Simulation summary

Within revTPSS, tetragonal Pb₄SnTe₅ (space group I4/mmm) is found to have a volume of 33.7 Å³/atom.
Within PBEsol, orthorhombic ordered Sn₀.₅Ge₀.₅O₂ (space group Pnc2) (+1.5% (001) biaxial strain) is found to have a volume of 10.8 Å³/atom.
rhombohedral Sr₃VMnO₈ (space group R3m) (+2% (0001) biaxial strain) was studied in PET-OMat-S (machine-learned potential), where its volume equals 14.9 Å³/atom.
orthorhombic MgZn₂O₃ (space group Cmc2₁) (uniaxial strain ∥ [010]: -1.6%) was studied in PBE, where its volume equals 12.3 Å³/atom.
rhombohedral GaAlO₃ (space group R3m) was studied in PBE+D3(BJ), where its volume equals 10.4 Å³/atom.
cubic ErNbMo₄ (space group F-43m) (uniaxial strain ∥ [110]: +2%) was studied in PBEsol, where its volume equals 17.8 Å³/atom.
Within PBE, tetragonal RuRhAl₂ (space group P4/mmm) is found to have a volume of 13.5 Å³/atom.
Within MACE-MPA-0 (machine-learned potential), Hf2Ti2C3N (space group R3m) (at 12 GPa) is found to have a volume of 10.8 Å³/atom.